| compound | space group | case | functional | metastable transition level above valence band (0/-1) [eV] | metastable transition level below conduction band (0/-1) [eV] |
|---|---|---|---|---|---|
| zinc-blende GaAs | F-43m | B on Ga's site next to N on As's site | HSE | 1.16 | 0.19 |